Q: What does r2SCAN meta-GGA give for B migration by the interstitial mechanism in V (Im-3m) (at the highest saddle for diffusion in three dimensions, B next to 8 V) (remark: run without spin, though r2SCAN would give the crystal moments)?
A: The d_min(B-V) is 2.03 angstrom, the distance from B to the nearest ideal V lattice site is 1.67 angstrom and the site-to-site distance d for the B jump is 1.49 angstrom.